Computed values

PBE predicts that the monoclinic In2GaAlN4(010) surface (space group Cm) (5.0 Å thin film) has an ionization potential of 5.25 eV.